First-principles data

BaCdGa3 intermetallic [No. 22] by PBEsol -> atomic volume 23 A^3/atom
chalcopyrite zinc germanium phosphide [No. 122], +3.38% shear, axes [100] and [001] by HSE06 -> calculated E_g (direct) 1.953 eV; vs observed: unstrained ZnGeP2 (chalcopyrite, I-42d): smallest direct gap 2.37 eV (298 K)
Rh4PtAl5 [P4/mmm] by PBEsol -> formation energy from the elements -1.1 eV per atom
Ba2PdCu [Amm2] by PBEsol -> ρ(300 K) 31 μΩ cm
IrPdO2 (iridium palladium oxide) [No. 166] by HSE06 -> min. optical phonon freq. at Γ (imag. as negative) 143.3 1/cm
Ir2PdGa3 intermetallic [No. 123] by PBEsol -> elastic tensor component C33 246.6 GPa, elastic tensor component C44 52.93 GPa, Poisson's ratio ν_H in the Hill approximation 0.367, aggregate compressional wave velocity V_P 4.575 km s⁻¹, transverse elastic wave velocity in the polycrystal 2.099 km s⁻¹, Debye temperature from elastic constants 292.2 K
ScZrRu2 intermetallic [No. 123] by LDA -> formation energy from the elements -0.6 eV per atom
GeS2O8 [No. 12] by r²SCAN+rVV10 -> electron band mass 0.82 mₑ